Simulation summary

TiW2Mo4Al [R-3m], R-3m order with 50% unlike pairs | PET-OMat-S (machine-learned potential) | θ_D from the mean sound velocity: 328.6 K
Sr2GaSe4 [P21/c] | GGA-PBEsol | calculated band gap: 0.78 eV
MnIr5Al4 [P4/mmm] | r²SCAN | magnetization M: 0.45 μB/atom
Cd3HgS4 [Amm2], -1.5% biaxial strain in the (010) plane | HSE | lattice parameter a: 4.133 Å | lattice parameter b: 10.30 Å | lattice constant c: 10.02 Å | calculated density: 5.184 g/cm³ | nearest-neighbor distance averaged over all atoms: 2.508 Å | min. Hg–1NN distance: 2.502 Å